With SevenNet-l3i5 (machine-learned potential), we obtain for Mn2FeCo in Pmmm (ε_biax = +1% in the (001) plane) (remark: doubtful: it relaxed to a cell whose proportions differ from the given one's by over 8%) a strain energy of 3.804 meV atom⁻¹ and a direction-averaged in-plane stress σip (positive for tension) of 5.456 GPa.
With PBE, we obtain for InP (ε_biax = -1% in the (001) plane) a strain energy of 1.428 meV atom⁻¹ and a direction-averaged in-plane stress σip (positive for tension) of -0.869 GPa.
With EAM (force field), we obtain for C14 Laves phase TiFe2 in P63/mmc (-2.4% biaxial strain in the (0001) plane) a strain energy of 16.68 meV atom⁻¹ and a direction-averaged in-plane stress σip (positive for tension) of -8.702 GPa.
With GFN1-xTB (tight binding), we obtain for ordered Sn0.25Ge0.75 in P3m1 ([0001] axis strained uniaxially by +1%) a strain energy of 0.650 meV atom⁻¹ and an axial stress under uniaxial loading (tensile positive) of 0.756 GPa.
Calculations on InAs ([001] axis strained uniaxially by -1%) with PBEsol yield a strain energy of 0.347 meV atom⁻¹ and an axial stress under uniaxial loading (tensile positive) of -0.419 GPa.
Calculations on ordered Ge0.9Si0.1 in R3m (ε_biax = -1.5% in the (0001) plane) with Tersoff (force field) yield a strain energy of 6.077 meV atom⁻¹ and a direction-averaged in-plane stress σip (positive for tension) of -2.966 GPa.
Calculations on CeRu2Si2 in I4/mmm (-3% biaxial strain in the (100) plane, other dimensions held) with MACE-MPA-0 (machine-learned potential) yield a strain energy of 28.73 meV atom⁻¹ and a direction-averaged in-plane stress σip (positive for tension) of -9.535 GPa.
With CHGNet 0.3.0 (machine-learned potential), we obtain for CdMnTe2 in Cmmm (ε_biax = -1% in the (100) plane) a strain energy of 1.045 meV atom⁻¹ and a direction-averaged in-plane stress σip (positive for tension) of -0.629 GPa.